| formula | space group | case | method | remark | E_int of the pair (< 0 for attraction) [eV] |
|---|---|---|---|---|---|
| Mg10NiRh7Bi2 | I4/mmm, No. 139 | far pair | r2SCAN+SOC | doubtful: it includes the strain energy of another functional's geometry | 0.019 |
| Mg2Zr4In9Pb | P1 | far pair | r2SCAN+SOC | doubtful: it includes the strain energy of another functional's geometry | -0.078 |
| Ni7PdPt8 | C2/m, No. 12 | far pair | hybrid DFT (HSE06) | doubtful: it includes the strain energy of another functional's geometry | -0.751 |
| Zn8CS7 | P6_3mc, No. 186 | far pair | hybrid DFT (HSE06) | doubtful: it includes the strain energy of another functional's geometry | 0.531 |